formula, symmetry, system, theory, remark, isotropic ⁸⁹Y hyperfine coupling a [MHz], axial ⁸⁹Y hyperfine coupling b (A∥ = a + 2b) [MHz]
Si-I, -, "interstitial Y, charge +2, spin 1/2, about C3v symmetry, nucleus: Y with 10 Si at 2.55 to 2.87 Å, part of the defect and with the most spin", PBEsol on HSE06 geometries, "hardly checked against measurements for such a metal; the orbital term is left out, and may be large; the isotropic part lacks core polarization", -0.03, -1.38
cubic Y2O3, Ia-3, "interstitial O, charge -1, spin 1/2, about C1 symmetry, nucleus: Y with 7 O at 2.26 to 2.38 Å, 2.26 Å from the atom with the most spin, mean of 2 alike", PBEsol on HSE06 geometries, this charge is never the stable one; the isotropic part lacks core polarization, 5.34, -0.71